We ran PBEsol on rescaled r2SCAN geometries on He bound to the Si vacancy in Ni₂Si (dinickel silicide) (#62) (He coordination: 10 Ni, includes vacancy creation, reference states: gaseous He, pure element for removed Si) (remark: not checked against measurements) and found that its E_sol (no ZPE) is 4.42 eV and its dissolution energy with r2SCAN zero-point correction is 4.51 eV.

When a short-circuited W(110)/ZrO₂(001)/W(110) capacitor with a polar Pca2_1 film (8 cation planes thick, bcc W strained to fit the film, abrupt single-domain model, polarization counted from cubic fluorite, with 1/2 H added for each outermost cation at its top interface, polarized toward the top interface, at the interface that the polarization points toward) is calculated with r2SCAN+rVV10 (remark: not checked against measurements), the surface density of contacts between the film's H and the electrode's W is 5.0 per nm², the shortest H(film)–W(electrode) distance is 1.77 Å, the average H(film)–W(electrode) bond length is 1.84 Å, the surface density of contacts between the film's O and the electrode's W is 8.8 per nm², the shortest O(film)–W(electrode) distance is 2.03 Å and the average O(film)–W(electrode) bond length is 2.11 Å.

When the band of the umbrella of CH3 bonded to three Ru (one mode per cell) at the reacting site after the step SiMe3* → SiMe2* + Me* (earlier: SiMe3(NMe2) dissociates at its bond to NMe2) on Ru(0001) (clean) (lateral cell size 1.0 nm²) is calculated with rev-vdW-DF2 (remark: such values missed their lab check in r2SCAN+rVV10; the product may have lower forms), the harmonic frequency is 1146 cm^-1.

We ran r2SCAN+rVV10 on the reaction AlHMe2 → AlMe2* + H* (dissociative adsorption) on uncovered Pt(111) surface (1.07 nm² slab cell) (remark: not checked against measurements; its electronic state is in doubt; other bonds change too) and found that its reaction energy relative to the separated reactants is -3.91 eV.

When the band of the antisymmetric C-H stretch of CH3 bonded to Si (6 modes per cell) at the reacting site after the step SiMe3(NMe2) → SiMe3* + NMe2* on Mo(110)-(2×1)-O with O in threefold hollows at half-monolayer coverage (lateral cell size 1.1 nm²) is calculated with PBEsol (remark: such values missed their lab check in r2SCAN+rVV10; the product may have lower forms), the intensity-weighted harmonic frequency ΣI_iω_i/ΣI_i is 3028 cm^-1.

When a kink in the step along [1-11] on the (110) surface of RuAl (Pm-3m) (unreconstructed, from the vicinal (6 5 -2) surface with kinks 8.6 Å apart and terraces 8.0 Å wide, the sort of kink that has 0.5 fewer Al atoms than the crystal and its terraces would have) is calculated with PBEsol (remark: not checked against measurements; not converged with the slab's thickness or the k-mesh; negative in at least one functional, perhaps from numerical error or the kinks' interaction; may include a rearrangement that the flat terrace's cell can't make; depends on the convention for the step's length, here its perpendicular projection), the kink formation energy with chemical potentials halfway between the elemental limits is 958 meV.

We ran r2SCAN on RuO2 (P42/mnm) (rutile-type structure, in tension along [001], other stresses relaxed) (remark: past the first instability in r2SCAN) and found that its σ_true at 15% tensile strain is 52.6 GPa, its σ_true at 17.5% tensile strain is 56.0 GPa, its σ_true at 20% tensile strain is 57.7 GPa, its σ_true at 21.2% tensile strain is 58.2 GPa, its σ_true at 22.5% tensile strain is 57.7 GPa and its σ_true at 23.8% tensile strain is 55.7 GPa.

We ran r2SCAN+rVV10 on the reaction MoOCl4 → MoOCl3* + Cl* (dissociative adsorption) on bare Ta(110) (1.23 nm² cell) (remark: this method missed its lab check on barriers; a lower path may exist; no saddle was found) and found that its activation energy from the start of the reaction path is 0.00 eV.

We ran r2SCAN on Si_As-S_As in GaAs (gallium arsenide) (most stable geometry for each charge state) and found that its lowest eigenvalue of the elastic dipole tensor in charge state 0 (positive for lattice expansion) is -1.9 eV, its middle principal value of the elastic dipole tensor Pij at q = 0 (positive = expands the crystal) is -1.8 eV and its maximum eigenvalue of the elastic dipole tensor Pij for q = 0 (positive = expansive) is -1.4 eV.

When the 6-cation-layer unsupported (101) slab of anatase TiO₂ (space group I41/amd) (bare 2×1 supercell of 39 Å² with 1 Ge substituting for Ti, dopants in cation layer 2 from the surface) is calculated with PBEsol on r2SCAN+rVV10 geometries (remark: the same calculation in r2SCAN+rVV10 missed its lab check), the E(Ge at site) − E(Ge at mid-film), negative if favorable is -0.025 eV per Ge.

We ran r2SCAN on HSE06 geometries on Fe_Ga-F_N in GaN (gallium nitride) (charge +1, spin 2, about Cs symmetry, nucleus: Ga with 4 N at 1.91 to 1.95 Å, 3.31 Å from the atom with the most spin) (remark: the isotropic part lacks core polarization; in a test radical the isotropic part was over 25% off the all-electron value) and found that its ⁶⁹Ga isotropic hyperfine coupling is 13.3 MHz and its dipolar hyperfine coupling T(⁶⁹Ga) (A∥ = A_iso + 2T) is 1.12 MHz.

We ran ωB97X-D3(BJ) on the reactant complex of the gas-phase oxidative addition Rh(Me-amd)(CO)2 + N2H4 → Rh(Me-amd)(NH2)2(CO)2 (singlet; Me-amd: N,N'-dimethylacetamidinate) and found that its entropy minus the summed entropies of the isolated reactants, all at 1 bar and 298 K is -175.2 J/(mol K) and its sum of Hirshfeld atomic charges Σq over the fragment from reactant 1 is -0.11 e.

When a vanadium dopant on a Si site next to a Cl dopant on a C site in 4H-silicon carbide (#186) (4H polytype, charge 0, spin 1, on the quasi-cubic site of C and the quasi-cubic site of Si, about Cs symmetry, nucleus: C with 3 Si at 1.84 Å and 1 V at 1.98 Å, 1.98 Å from the atom with the most spin, mean of 3 alike) is calculated with PBEsol on HSE06 geometries, the isotropic ¹³C hyperfine coupling constant is -8.72 MHz, the b(¹³C) (where A∥ = a + 2b) is 1.69 MHz and the spin-up minus spin-down electron count in the atom's Voronoi cell is 0.017 electrons.

When the Si-Si bond oxidation of Si(OH)₃-Si(SiH₃)₂GeH₃ (SiGe cluster model) by HO₂⁻ in aqueous solution (stepwise oxidative pathway, 1 M etchant, 3 added explicit waters) is calculated with ωB97M-V/SMD//B3LYP-D4 (remark: this method missed its lab check; the change with temperature is unreliable), the overall free-energy barrier ΔG‡ (80 °C, largest climb from the reactants or any earlier minimum) is 40.3 kJ mol⁻¹ and the log10 of the Eyring rate constant per bond (s⁻¹) at 80 °C and 1 M etchant is 6.9.

When N on O's site next to Ti on Mg's site in MgO (Fm-3m) (charge +2, spin 1/2, about C2v symmetry, nucleus: Mg with 5 O at 2.06 to 2.10 Å and 1 N at 2.25 Å, 2.25 Å from the atom with the most spin) is calculated with DD-PBE0 on HSE06 geometries (remark: the isotropic part lacks core polarization), the ²⁵Mg isotropic hyperfine coupling constant is 1.85 MHz and the axial component b of the ²⁵Mg hyperfine tensor (A∥ = A_iso + 2b) is -0.18 MHz.

When boron ingress at the Al/Co-terminated (110) face of CoAl (from the most stable adsorbed state of B to its most stable absorbed state at depth ≤ 2.15 Å, at 1.5 atoms/nm²) is calculated with BEEF-vdW + harmonic transition-state theory on rescaled rev-vdW-DF2 geometries and vibrations (remark: not checked against measurements), the log10 k (k in s⁻¹) at 200 °C is -3.7, the log10 k (k in s⁻¹) at 300 °C is -0.8 and the log10 k (k in s⁻¹) at 400 °C is 1.2.